CaF2 (space group Fm-3m), La on Ca's site next to Y on Ca's site / PBE0 / E_bind (La(Ca)¹⁺ + Y(Ca)¹⁺ → (La(Ca)–Y(Ca))²⁺, isolated defects minus complex): -0.53 eV / E_bind (La(Ca)⁰ + Y(Ca)¹⁺ → (La(Ca)–Y(Ca))¹⁺, isolated defects minus complex): 0.14 eV